Calculated properties

Si, doped with 10^20.62 cm⁻³ Ga, grown at 900 °C was studied in r2SCAN (remark: in holes, at the solubility limit), where its log10 doping limit (cm⁻³) equals 20.09.

Within r²SCAN, Re₂ZnAl₂Si in P4mm, No. 99 is found to have a theoretical energy gap of 0.00 eV.

Within r²SCAN, MgAu₉(100) surface in P2/m, No. 10 is found to have a γ_surf of 0.99 J m⁻².

ScSe3 in P21/m was studied in vdW-DF-cx, where its heat of formation equals -0.99 eV atom⁻¹.